compound & space group & case & method & remark & result \\
\hline
cubic yttrium oxide & No. 206 & Al atom occupying an Y lattice site paired with a Hf atom occupying an Y lattice site, minimum-energy configuration at every charge state & DD-r2SCAN & not checked against measurements & E(+1/0) - E_VBM 5.79 eV; pressure derivative of the (+1/0) level position above the valence-band maximum 17 meV/GPa; shift per unit pressure of the (+1/0) trap depth measured from the conduction band edge, E_C − E_T 12 meV/GPa \\
reaction Ir(acac)3* → Ir(CH3C(O)CC(CH3)O)(acac)2* + H* on Ir(211) predosed with 5.5 O per nm² & - & 1.82 nm² cell, acac: acetylacetonate & RPBE//rev-vdW-DF2 & the layer rearranges into a higher form than its reference, and a lower one may exist; the search may have missed a lower arrangement of the layer & E_TS(covered) − E_TS(clean), both relative to the gas phase 1.21 eV \\
a-InGaO (In:Ga = 1:1) & - & O atom (neighbours Ga at 1.90 Å (which has 4 O), In at 2.05 Å (5 O), In at 2.16 Å (5 O); 2.36 Å from the defect) at interstitial H (charge -1; as H on metal; nearest metals Ga at 1.7 Å, In at 1.9 Å, Ga at 2.9 Å, Ga at 3.0 Å and In at 3.5 Å) & DFT (r2SCAN) & such values missed their lab check; a learned potential made the glass; usually not the lowest form at this charge & C_Q (e²qQ/h) of ¹⁷O 4.71 MHz; asymmetry parameter η of the electric field gradient tensor 0.24 \\
amorphous oxide with a metal composition of In:Ga:Zn = 10:1:1 & - & In atom (neighbours O at 2.09, 2.12, 2.12, 2.13, 2.25 and 2.46 Å; nearest metal In at 3.10 Å; 2.59 Å from the defect) at interstitial H (charge +1; as a hydroxyl; nearest metals In at 2.5 Å, In at 2.6 Å, In at 2.6 Å, In at 2.8 Å and In at 3.1 Å) & HSE06 on r2SCAN geometries & such values missed their lab check, which had only other elements; a learned potential made the glass; includes a lasting rearrangement of the glass & ¹¹⁵In C_Q 231 MHz; asymmetry parameter η of the electric field gradient tensor 0.26 \\
zinc-blende Ge0.5Si0.5 & - & Br atom occupying a Ge lattice site, ordered approximant, net defect charge +1 e & PBEsol (partly with r2SCAN force constants) + T-matrix & not checked against measurements; rough, as its electronic state depends on the k-points; the real, disordered material conducts heat much less well & lowest phonon scattering resonance frequency (sharp or broad) from phase-shift analysis 1.7 THz \\
H3PO4-mediated Ge–Si bond hydrolysis in GeH(SiH3)(OH)–SiH3 (SiGe cluster model) in water & - & +3 explicit H2O, [etchant] = 1 mol/L, alternative to the lowest-barrier path, dissociative & ωB97M-V/C-PCM//B3LYP-D4 & this method missed its lab check; ωB97M-V's barriers for Ge and SiGe are far above those from measured etch rates & maximum Gibbs energy rise from the reactants or any minimum to a later transition state at 25 °C 198.7 kJ/mol \\
amorphous Ga2O3 & - & Ga atom (with a share of the trapped electrons; neighbours O at 1.93, 1.94 and 2.18 Å; nearest metal Ga at 2.45 Å; 2.33 Å from the defect) at an O vacancy (charge 0; the missing O was bonded to 3 Ga; nearest metals Ga at 2.1 Å, Ga at 2.1 Å, Ga at 2.3 Å, Ga at 3.0 Å and Ga at 3.2 Å) & LAK on r2SCAN geometries & such values missed their lab check; a learned potential made the glass & C_Q (e²qQ/h) of ⁷¹Ga 36.4 MHz; asymmetry parameter η of the electric field gradient tensor 0.77 \\
(101)-oriented alpha-cristobalite SiO2 with 4.9 Q3 Si-OH surface sites per nm² & - & band of the antisymmetric N-C stretch of CH3 bonded to N (the highest in wavenumber of 3 such; one mode per cell) at the reacting site after the step Hf-O-H* + SiH(NMe2)3 → Hf-O-SiH(NMe2)2* + HNMe2 (earlier: HfCl4 binds at O-H and loses Cl as HCl, then H2O replaces the grafted group's Cl with OH, releasing HCl (three times)), 1.6 nm² supercell & DFT-PBEsol & not checked against measurements; the product may have lower forms; rough, from few k-points & absolute IR intensity A per cell (E ∥ surface, both directions summed) 11 km/mol \\
ordered Hf0.5Zr0.5O2 & No. 7 & C atom occupying an O lattice site paired with a Ga atom occupying a Hf lattice site, polar orthorhombic phase, Hf and Zr in alternate (001) planes, charge 0, spin 1/2, on the O site with 2 Hf and 1 Zr at a mean 2.11 Å, about C1 symmetry, nucleus: O with 1 Ga at 1.95 Å and 2 Zr at 2.02 to 2.10 Å, 2.96 Å from the atom with the most spin & DD-PBE0 on HSE06 geometries & this charge is never the stable one; the sign means little, as η is near 1 & electric quadrupole interaction constant eQV_zz/h of O-17 1.57 MHz \\
gaseous Ta(NtBu)(OH) & - & name: (tert-butylimido)(hydroxo)tantalum & G0W0@ωB97X-D3(BJ)//ωB97X-D3(BJ) & not checked against measurements; spin-contaminated & binding energy of the occupied level numbered 1 from the HOMO, degenerate sets counted once 6.8 eV; binding energy of the occupied level numbered 2 from the HOMO, degenerate sets counted once 9.5 eV; binding energy of the occupied level numbered 3 from the HOMO, degenerate sets counted once 12.2 eV; binding energy of the occupied level numbered 4 from the HOMO, degenerate sets counted once 12.3 eV; binding energy of the occupied level numbered 5 from the HOMO, degenerate sets counted once 12.7 eV; binding energy of the occupied level numbered 6 from the HOMO, degenerate sets counted once 13.0 eV \\
gaseous RuF3(OH) & - & name: trifluoro(hydroxo)ruthenium & binary-encounter-Bethe (BEB) theory on G0W0 levels//ωB97X-D3(BJ) & not checked against measurements; a ground state's spin is unsure & k_iz (Maxwellian, T_e = 2 eV) 5.7e-17 m³/s; k_iz (Maxwellian, T_e = 3 eV) 7.7e-16 m³/s; k_iz (Maxwellian, T_e = 5 eV) 7.3e-15 m³/s; k_iz (Maxwellian, T_e = 10 eV) 5e-14 m³/s \\
a-InGaZnO4 model prepared by cooling at 3 K/ps & - & O atom (neighbours Ga at 1.84 Å (which has 4 O), Ga at 1.86 Å (4 O), In at 2.16 Å (5 O)), no defects, quench #6, broadening = 1 eV, energy calibrated to expt. ZnO peak & r2SCAN with a full core hole & such values missed their lab check; a learned potential made the glass & O K-edge absorption onset at a cross section of 0.25 Mb 532.52 eV; centre of gravity of the oxygen K-edge X-ray absorption spectrum over 528–548 eV 538.76 eV; location of the 1st of 3 maxima in the O K-edge absorption cross-section 533.9 eV; O K-edge XAS peak position (peak 2 of 3) 539.2 eV; photon energy at the 3rd of 3 O K-edge absorption maxima 543.4 eV \\
a-InZnO (In:Zn = 5:1) & - & In atom (neighbours O at 2.05, 2.07 and 2.18 Å; H at 1.86 and 1.88 Å; nearest metal In at 3.27 Å; 1.78 Å from the defect) at an O vacancy holding two H (charge 0; as two H on metals; the missing O was bonded to 3 In; nearest metals In at 1.8 Å, In at 2.2 Å, In at 2.3 Å, In at 3.1 Å and In at 3.3 Å) & DFT (r2SCAN) & not checked against measurements; a learned potential made the glass; includes a lasting rearrangement of the glass; with the core hole its sign may differ & initial-state contribution to the In 1s binding energy shift from the average over In atoms in the defect-free film 0.26 eV; initial-state ΔBE(In 1s) vs. the same atom without the defect 0.33 eV \\
bare α-Al2O3(0001) & - & reaction Zr(NEtMe)4 → Zr(NEtMe)3* + NEtMe* (dissociative adsorption), 1.37 nm² cell & HSE06-D3(BJ)//r2SCAN+rVV10 & r2SCAN+rVV10 missed its lab check on barriers & energy barrier relative to the adsorbed reactants 0.75 eV; ΔE‡ relative to separated reactants -6.07 eV; reverse barrier height 0.08 eV \\
substrate-free ultrathin film of anatase-type TiO2 (parent space group I41/amd, (101) orientation, 6 cation layers) & - & 2 Al_Ti and 1 V_O in a bare 2×1 cell of 39 Å², dopants in the first subsurface cation layer & PBEsol on r2SCAN+rVV10 geometries & the same calculation in r2SCAN+rVV10 missed its lab check & segregation energy relative to the film center (negative = favorable) -0.058 eV per Al \\
rutile titanium dioxide & - & Ga atom occupying a Ti lattice site, total magnetization (μB): 1 for q = 0, 0 for q = -1 & DD-r2SCAN & depends on the cell's size; such barriers missed their lab check, and real ones can be far lower & classical electron-capture energy barrier from the crossing of the configuration-coordinate curves, initial charge 0 0.73 eV \\